Calculated properties

γ-Nb4N3 (space group I4/mmm), Se substituting for N (site 1 of 2), 1 in 15 / r2SCAN+SOC / density of states within about 0.4 eV of the Fermi energy: 0.395 states/eV per atom
BaCaAs2 (space group P-6m2) / r²SCAN / calculated minimum direct energy gap: 0.737 eV
Co5Pt4Ni4 (space group #87), (101) facet, 10.2 Å film / PET-OMat-S (machine-learned potential) / γ_surf: 2.29 J/m^2
Ba3SrCa4Bi4S2 (space group #38) / GGA-PBEsol / formation energy referenced to the I4/mmm phases of Sr2Ca2Bi2S and Ba2Ca2Bi2S: 1.815 meV atom⁻¹
Ga4BP4Sb (space group R3m) / MACE-MPA-0 (machine-learned potential) (remark: without LO-TO splitting) / top zone-centre optical mode: 462 cm^-1
MgPb2S3 (space group #71), (001) facet, 12.2 Å film / DFT-LDA (remark: doubtful: it includes the strain energy of another functional's geometry) / γ_surf: 0.50 J/m^2
hexagonal La2O3 (space group P-3m1), (10-11) surface, 5.9 Å film / r2SCAN+D3(BJ)-ATM+SOC (remark: doubtful: it includes the strain energy of another functional's geometry) / γ_surf: 1.17 J/m^2
CsRbPdSe2 (space group #44), (100) facet, 15.3 Å film / r²SCAN / E_vac − E_CBM: 2.46 eV
Ag4Zn5 (space group #139), (100) facet, 4.1 Å film / r2SCAN+SOC / density of states within about 0.2 eV of the Fermi energy: 0.480 states/eV per atom
InAl4P4As (space group R3m), (11-20) surface, 5.9 Å film / HISS / calculated electronic band gap: 1.36 eV
MgTi3O6 (space group #148), (11-20) facet, 7.7 Å film / HSE / average nearest-neighbour interatomic distance: 1.906 Å / film thickness (nucleus to nucleus): 7.004 Å / shortest interatomic distance d_min: 1.711 Å
CuBiSe2 (space group Pnma) / SevenNet-l3i5+D3(BJ) (machine-learned potential) / G_Hill: 12.44 GPa / E_VRH: 34.48 GPa / VRH Poisson's ratio: 0.386